## product complex of the gas-phase silylation Cu(hfac)(cod) + SiH4 → Cu(SiH3)(cod) + Hhfac, singlet; Hhfac: hexafluoroacetylacetone (enol), cod: 1,5-cyclooctadiene, hfac: hexafluoroacetylacetonate
PW6B95-D3(BJ)//ωB97X-D3(BJ) results
remark: not checked against measurements
enthalpy relative to the separated reactants at 298 K: 94.2 kJ/mol

## F monomer on monolayer MoTe2
r2SCAN+rVV10 results
remark: not checked against measurements
energy change on adsorbing an isolated atom on the surface (negative if bound): -2.233 eV